We ran r²SCAN on Mg substituting for Co at the Σ11 (113)[1-10] symmetric tilt grain boundary in fluorite CoSi2 (1.07 solute atoms per nm²) (remark: not checked against measurements) and found that its segregation energy from the same sort of site in bulk CoSi2 (negative if bound) (most stable site) is -2.44 eV.